Calculated properties

Task: estimate the DFT (LDA) result for Ta$_{12}$MoW$_{5}$ (P$\bar{1}$) (large pair separation).
Answer: mean density of states in a window of roughly ±0.4 eV centred on E$_{F}$ 0.925 states/eV per atom